First-principles data

monoclinic CuRh₅ (space group C2/m), (010)-oriented surface, 5.6 Å thick film | HSE06 | vacuum work function: 4.92 eV
orthorhombic PtNa₂S₂ (space group Cmc2₁), (100)-oriented surface, 5.3 Å thick film | HSE06 (remark: doubtful: the k-mesh, or the interpolation on it, may be too coarse) | ionisation energy: 4.69 eV
Hf2InB2 (space group Cmmm), (110) surface, 9.1 Å film | HSE06 | electronic DOS in a window of about ±0.2 eV centered on the Fermi energy: 0.258 states/eV per atom
monoclinic InSc₆S₄ (space group P2₁/m) | LDA | electronic DOS in a window of about ±0.4 eV centered on the Fermi energy: 0.603 states/eV per atom
La3Co2Ge4 (space group C2/m), (010) surface, 8.3 Å film | HSE06 (remark: doubtful: it includes the strain energy of another functional's geometry) | surface energy per unit area: 1.34 J/m²
VW (space group Fd-3m), (001) surface, 12.2 Å film | AM05 | theoretical band gap E_g: 0.00 eV
monoclinic HgCd₃MgSeTe₄ (space group Cm) | LAK (remark: doubtful: it includes the strain energy of another functional's geometry) | ΔH_f: -0.58 eV per atom
Hf5SnSb2 (space group I4/mcm), (101) surface, 12.5 Å film | vdW-DF-C09 | electronic DOS in a window of about ±0.2 eV centered on the Fermi energy: 0.825 states/eV per atom
tetragonal In₂Ir (space group I4/mcm) | HSE06 | electronic DOS in a window of about ±0.2 eV centered on the Fermi energy: 0.386 states/eV per atom
YbPdBi (space group F-43m), (110) surface, 9.4 Å film | PBEsol | electronic DOS in a window of about ±0.2 eV centered on the Fermi energy: 5.381 states/eV per atom
monoclinic Au₂Ag₂AsP₃O₈ (space group Pm) | OFR2 (remark: doubtful: it includes the strain energy of another functional's geometry) | alloy formation enthalpy from the Pm parent compounds AgAuP₂O₄ and AgAuAs₂O₄: 12.60 meV atom⁻¹
hexagonal Al₂Pt₃La (space group P6/mmm), neutral Al self-interstitial (Alᵢ), 36-site supercell | TM | electronic DOS in a window of about ±0.4 eV centered on the Fermi energy: 0.427 states/eV per atom
orthorhombic Nb₃TiSi₂ (space group Fmm2) | PET-OMat-S (machine-learned potential) | polycrystalline transverse sound velocity: 3.710 km/s | elastic Debye temperature θ_D: 485.0 K
orthorhombic CuBaK₂N₆O₁₂ (space group Fmmm), neutral missing O atom (VO) (site 3 of 3), 44-site supercell | r²SCAN (remark: doubtful) | net μ_spin per cell: 0.000 μ_B
TlCuBiCl6 (space group C2), neutral Cl interstitial, 27-atom cell | PBEsol | net μ_spin per cell: 2 μ_B | maximum site-projected spin moment: 0.476 μ_B
tetragonal Heusler CoRh₂Sb, (100)-oriented surface, 3.9 Å thick film | HSE06 | theoretical band gap E_g: 0.00 eV